First-principles data

a learned potential, quasi-harmonic to first order, on a structure that the potential relaxed and DFT didn't run on tantalum niobium phosphide (TaNbP8) in C2 finished: mean linear thermal expansion at 300 K by a learned potential = 5.2 10⁻⁶/K, mean linear thermal expansion from 300 to 1000 K by a learned potential = 6.1 10⁻⁶/K, mean Grüneisen parameter at 300 K by a learned potential = 1.01, thermal pressure coefficient at 300 K by a learned potential = 2.04 MPa/K